According to BEEF-vdW, Ta2V3Sn intermetallic (No. 194) has an average DOS within approximately ±0.4 eV of the Fermi level of 1.139 states/eV per atom.
According to MS0, Ge3Si7C2 (No. 8) has an average DOS within approximately ±0.4 eV of the Fermi level of 0.030 states/eV per atom.
According to r2SCAN+SOC, MnMo5Ru2C4N4 (P3m1) (close pair) has an average DOS within approximately ±0.4 eV of the Fermi level of 0.528 states/eV per atom.
At the DFT-PBEsol level, a neutral Sn vacancy in Y6GaSn2 (P-62m) (27-atom cell) shows an average DOS within approximately ±0.4 eV of the Fermi level of 1.423 states/eV per atom.
At the DFT-PBEsol level, zinc at the gallium position (ZnGa) in Ti2GaN MAX phase (1 in 8) shows an average DOS within approximately ±0.4 eV of the Fermi level of 0.424 states/eV per atom.
According to r2SCAN+SOC, In substituting for Nb (site 1 of 2) in Nb2W3Si3C8 (P3m1) (12.5% In) has an average DOS within approximately ±0.4 eV of the Fermi level of 0.419 states/eV per atom.
According to r2SCAN+SOC, Ba2Pt4InSn intermetallic (No. 164) has an average DOS within approximately ±0.4 eV of the Fermi level of 0.439 states/eV per atom.
At the DFT-PBEsol level, a neutral Cu vacancy in Au4Cu (C2/m) (30-atom cell) shows an average DOS within approximately ±0.4 eV of the Fermi level of 0.290 states/eV per atom.
At the DFT (LDA) level, O substituting for N (site 3 of 3) in WMo4N5 (P-6m2) (1 in 20) shows an average DOS within approximately ±0.4 eV of the Fermi level of 0.534 states/eV per atom.
At the r2SCAN+D3(BJ) level, fluorine at the sulfur position (FS) (site 7 of 7) in W3ReS7Se (No. 156) (1 in 21) shows an average DOS within approximately ±0.4 eV of the Fermi level of 0.298 states/eV per atom.
According to LAK, germanium at the gallium position (GeGa) (12-fold site) in HfIrGa5 intermetallic (No. 123) (20% Ge) has an average DOS within approximately ±0.4 eV of the Fermi level of 0.327 states/eV per atom.
At the DFT-r2SCAN level, neutral helium in an interstitial position (He_{i}) in CuIn intermetallic (No. 87) (24-atom cell) shows an average DOS within approximately ±0.4 eV of the Fermi level of 0.329 states/eV per atom.
According to LAK, CaMg14Hf intermetallic (No. 123) has an average DOS within approximately ±0.4 eV of the Fermi level of 0.504 states/eV per atom.
At the DFT-PBEsol level, neutral gold on the aluminum site (AuAl) (site 2 of 3) in La2Au3AgAl4 intermetallic (No. 115) (30-atom cell) shows an average DOS within approximately ±0.4 eV of the Fermi level of 0.585 states/eV per atom.
At the DFT-r2SCAN level, Y2PtGa8 intermetallic (No. 123) shows an average DOS within approximately ±0.4 eV of the Fermi level of 0.333 states/eV per atom.
According to rev-vdW-DF2, Nb substituting for Hf in AlB2-type HfB2 (P6/mmm) (1 in 8) has an average DOS within approximately ±0.4 eV of the Fermi level of 0.143 states/eV per atom.